First-principles data

r2SCAN+rVV10 predicts that a surface Al atom (bonded to 4 O; 3.4 Å below the adsorbate-free surface's top heavy atom) beside intact adsorbed MoF6 on amorphous Al2O3 surface with OH at an areal density of 7.2 nm⁻² (θ = 0.90 nm⁻²) (remark: one small patch, and a learned potential made the glass; the surface is metastable, as it has a lower form; includes a rearrangement of the slab; at best metastable, as a reacted form is lower; a bond of the surface opens) has a min. Al-O bond distance of 1.72 Å and a longest Al–O bond length of 1.88 Å.